{"formula": "bare In0.5Ga0.5As(110)", "case": "surface As atom (bonded to In, and to 2 O of the adsorbate; 0.5 Å above the adsorbate-free surface's top heavy atom) beside reacted O3 (split into O2 (on As and Ga) and O (on As and Ga)), coverage 0.69 per nm²", "xc": "PBEsol ΔSCF on r2SCAN+rVV10 geometries", "remark": "its lab check passed, but had no case like this; the alloy is an ordered stand-in; other products may be lower", "As 3d5/2 BE shift from the substrate signal [eV]": 1.75}